Computed values

When InNiPdZn [#216] is calculated with PBEsol, the formation energy is -0.32 eV per atom.